DFT results

r2SCAN meta-GGA run on LaCu₂Sn₂ (space group #11) finished: ⟨q_Bader⟩(La) = 1.51 e, ⟨q_Bader⟩(Cu) = -0.43 e, ⟨q_Bader⟩(Sn) = -0.33 e
r²SCAN + SOC run on RbLiMnTe₂ (space group #119) finished: magnetocrystalline anisotropy energy per unit volume = 0.11 MJ/m³, magnetocrystalline anisotropy (MCA) = 0.10 meV per magnetic atom
HSE06 hybrid DFT run on KSr₂AcTe₄ (space group #10) finished: theoretical energy band gap = 1.83 eV
HSE06 hybrid DFT run on CaNb₃O₈ (space group #8) finished: average electron effective mass = 1.30 mₑ
r2SCAN meta-GGA run on YSc₂Cu₉ (space group #166) finished: interband ε2 at 0.5 eV = 121, interband ε2 at 0.75 eV = 58, interband ε2 at 1 eV = 36, interband ε2 at 1.25 eV = 25, interband ε2 at 1.5 eV = 19, interband ε2 at 2 eV = 11
r2SCAN meta-GGA run on Rb₃IO₄ (space group #44) finished: Rb 4p PDOS per atom integrated over occupied states = 6.0, centroid of the occupied Rb 4p PDOS (E_VBM = 0) = -10.22 eV, I 5p PDOS per atom integrated over occupied states = 2.3, centroid of the occupied I 5p PDOS (E_VBM = 0) = -5.38 eV, O 2p PDOS per atom integrated over occupied states = 5.1, centroid of the occupied O 2p PDOS (E_VBM = 0) = -2.14 eV
r²SCAN+rVV10 run on RbTlSiSeS2 (space group C2/m) finished: Vzz at the Rb nucleus = 2.38 ×10²¹ V/m², asymmetry parameter η of the Rb EFG tensor = 0.17, unsigned quadrupole coupling constant (QCC) of Rb = 7.67 MHz, highest ν_NQR(Rb) = 3.85 MHz, Vzz at the Tl nucleus = -7.96 ×10²¹ V/m², asymmetry parameter η of the Tl EFG tensor = 0.43
r2SCAN meta-GGA run on NiRhPdPt (space group #119) finished: partial DOS of Ni 3d states at EF per eV and Ni atom = 1.40, partial DOS of Rh 4d states at EF per eV and Rh atom = 0.81, partial DOS of Pd 4d states at EF per eV and Pd atom = 0.63, partial DOS of Pt 5d states at EF per eV and Pt atom = 0.63
r2SCAN meta-GGA run on Mg₄In₃Bi (space group #51) finished: density of states at the Fermi energy including spin-orbit interaction = 0.41 per eV per atom
r²SCAN+rVV10 run on K₃RhCl₆ (space group #14) finished: E above hull = 0.0 meV/atom, cohesive energy per atom = 3.43 eV atom⁻¹, density ρ = 2.81 g cm⁻³
r²SCAN+rVV10 run on TlCa₂AcTe₄ (space group #10) finished: ⟨q_Bader⟩(Tl) = 0.42 e, ⟨q_Bader⟩(Ca) = 1.48 e, ⟨q_Bader⟩(Ac) = 1.92 e, ⟨q_Bader⟩(Te) = -1.32 e
r²SCAN + SOC run on KThBr₅ (space group #63) finished: spin splitting of the valence band = 0.00 meV, linear spin-splitting coefficient for holes = 0.00 eV Å, spin splitting of the conduction band = 0.00 meV, spin-splitting parameter α of the conduction band = 0.00 eV Å
r²SCAN shifted to the HSE06 gap run on tetragonal CaTiO3 (space group I4/mcm) finished: photon energy at which the direct absorption coefficient reaches 1 μm⁻¹ = 3.99 eV, theoretical blueshift of the absorption onset from the bandgap = 0.15 eV, photon energy at which the direct absorption coefficient reaches 10 μm⁻¹ = 4.18 eV, α_direct at λ = 589 nm = 0.00 per μm, ideal solar cell efficiency for a 0.5 μm thick absorber with direct absorption only = 0.0 %
r²SCAN+rVV10 shifted to the HSE06 gap run on CaAl₆(SO₄)₄(OH)₁₂ (space group #166) finished: refractive index perpendicular to the c axis at 589 nm = 1.60, refractive index at 589 nm for light polarized along c = 1.61
r2SCAN meta-GGA run on K₂AgNpO₆ (space group #139) (remark: Its Ag is formally divalent, but has no moment here. Opposed spins weren't tried, and may lie lower and have a far wider gap, so this state and its values may be false) finished: average electron effective mass = 2.10 mₑ
r2SCAN meta-GGA run on Ti2Mn2Ir2GeSi (space group P-4m2) finished: Ge 4s PDOS per atom integrated over occupied states = 1.3, centroid of the occupied Ge 4s PDOS (E_VBM = 0) = -10.63 eV, Ge 4p PDOS per atom integrated over occupied states = 3.1, centroid of the occupied Ge 4p PDOS (E_VBM = 0) = -5.06 eV, Si 3p PDOS per atom integrated over occupied states = 3.0, centroid of the occupied Si 3p PDOS (E_VBM = 0) = -5.04 eV
r2SCAN meta-GGA run on CeY₃Ru₃ (space group #160) finished: C_abs/V of a small sphere in water (400–700 nm) = 12 μm²/μm³, C_abs/V of a small sphere in water (700–1350 nm) = 4.4 μm²/μm³
r²SCAN+rVV10 run on KIn₂Sn₂Cl₇ (space group #44) finished: first-neighbor distance r(Sn–Cl) = 2.54 Å, first-neighbor distance r(In–Cl) = 2.82 Å, first-neighbor distance r(K–Cl) = 3.33 Å
r2SCAN meta-GGA run on Ba₂PbZrO₆ (space group #225) finished: Vzz at the Ba nucleus = 0.00 ×10²¹ V/m², Vzz at the Pb nucleus = 0.00 ×10²¹ V/m², Vzz at the Zr nucleus = 0.00 ×10²¹ V/m², Vzz at the O nucleus = 5.97 ×10²¹ V/m², asymmetry parameter η of the O EFG tensor = 0.00, unsigned quadrupole coupling constant (QCC) of O = 3.69 MHz
r2SCAN meta-GGA run on Zr₃Rh₂CuAl₃ (space group #189) finished: unsigned quadrupole coupling constant (QCC) of Al = 5.42 MHz, highest ν_NQR(Al) = 1.45 MHz
r2SCAN meta-GGA run on HfZr3Cu2 (space group P4mm) finished: λ_dip (reflectance) = 570 nm, reflectance at the dip minimum = 53 %
r2SCAN meta-GGA run on Au₆In₃Al (space group #11) finished: N(EF) = 0.33 per eV per atom
r2SCAN meta-GGA run on SrRh₂Ge₂ (space group #139) finished: ρλ figure of merit along the worst transport axis = 23.8 ×10⁻¹⁶ Ω m²
r2SCAN meta-GGA run on BaPtZn₃ (space group #74) finished: formation enthalpy = -0.52 eV atom⁻¹
r²SCAN+rVV10 run on KAmNb6Cl18 (space group R3) finished: magnetisation μ0M = 0.12 T, spin polarization at the Fermi level = 80 %
r2SCAN meta-GGA run on Ca₃Ti₂O₇ (space group #60) finished: average electron effective mass = 1.10 mₑ
r2SCAN meta-GGA run on Ca₂NH (calcium nitride hydride) (space group #227) finished: n-type DOS effective mass = 1.7 mₑ, effective conduction band density of states (300 K) = 5.3e+19 cm^-3, energy offset of the second conduction band from the first = 0.82 eV, hole effective mass = 5.2 mₑ, effective hole mass for density of states calculations = 12 mₑ, hole effective density of states (Nv) at 300 K = 9.8e+20 cm^-3
r2SCAN meta-GGA run on Sc₂PdAgGa₄ (space group #38) finished: ⟨q_Bader⟩(Sc) = 1.55 e, ⟨q_Bader⟩(Pd) = -1.18 e, ⟨q_Bader⟩(Ag) = -0.93 e, ⟨q_Bader⟩(Ga) = -0.25 e
r2SCAN meta-GGA run on Ca(IO3)2·H2O (space group P21/c) finished: hole effective mass along the a axis = 1.2 mₑ, hole effective mass along b = 4.9 mₑ, mh* (⊥ ab plane) = 23 mₑ
r²SCAN+rVV10 run on Y₃GaTe₆ (space group #36) finished: hole effective mass along the a axis = 0.19 mₑ, hole effective mass along c = 0.84 mₑ, hole effective mass along b = 32 mₑ
r²SCAN+rVV10 run on K₄P₃ (space group #63) finished: CIELAB lightness L* = 48, CIELAB a* = 3, CIELAB b* = -13, CIELAB chroma C* = 14
r2SCAN meta-GGA run on Y₄Mg₃Co (space group #123) finished: μ_Co = 1.59 Bohr magnetons